Calculated properties

At the DFT-LDA level, the (11-20) surface of CoPd [R-3m] (8.0 Å film) shows a total magnetic moment per atom of 1.10 μB/atom. At the DFT (PBE) level, the (110) surface of NiCu [Pm-3m] (6.0 Å film) shows a surface energy σ of 1.77 J m⁻². At the PET-MAD-S 1.6 (machine-learned potential) level, Ca3Ag3As2P [P-62m, no. 189] shows a bulk elastic modulus of 64 GPa. According to PET-OMAD-S+D3(BJ) (machine-learned potential), BiInSe3 [R3m] has an enthalpy of formation of -0.43 eV per atom.